DFT results

- Cs₂O₁₂Sr₂W₃ [P2₁3, cubic]: r2SCAN mass density 4.60 g cm⁻³, formation energy ΔE_cp relative to the most competing phases 51 meV/atom, cohesive energy 5.96 eV per atom
- C₂HfHg₃Sc₂ [P3̄m1, trigonal]: r2SCAN+rVV10, for the best-conducting or the mean polarisation (remark: above a zero of ε1 at 1.45 eV that is too damped to count) E_pl of the lowest plasmon mode (best-conducting or average polarization) 12.89 eV